Computed values

r²SCAN ΔSCF on r²SCAN+rVV10 geometries run on clean (0001) surface of β-Si₃N₄, C atom (bonded to H and 2 C, and to Si of the surface) of intact adsorbed HfCp(NMe2)3, coverage 0.67 per nm² (remark: its lab check passed, but had no case like this; the surface is metastable, as it has a lower form; partly dissociated, with a bond stretched by over 18%; at best metastable, as a reacted form is lower) finished: core-level C 1s binding energy (from the vacuum level of the adsorbate-free surface, calibrated to one measured line) = 289.92 eV